Calculated properties

| Crystal | Symmetry | Theory | Result |
|---|---|---|---|
| CrHfN | P4/nmm | DFT (r2SCAN) | unscreened plasma energy of free electrons 3.71 eV; least unscreened plasma energy over polarisations 1.11 eV; lowest plasmon 18.21 eV; sunlight absorbed by an opaque piece 50 %; daylight through a 10 nm film 27 %; width of hyperbolic range 0.08 eV |
| HfPdAuZn | F-43m | DFT (r2SCAN) | states at the Fermi level per eV per atom of its element (Hf 5d) 1.05; states at the Fermi level per eV per atom of its element (Pd 4d) 0.25; states at the Fermi level per eV per atom of its element (Au 5d) 0.12; states at the Fermi level per eV per atom of its element (Zn 3d) 0.007 |
| orthorhombic CdH$_2$SeBr$_2$ | Cmc2$_1$ | r2SCAN+rVV10 | formation energy -0.49 eV per atom |
| monoclinic C$_{10}$H$_{10}$MnN$_4$O$_{10}$ | P2$_1$/c | r2SCAN+rVV10 | volume 9.4 Å³ per atom |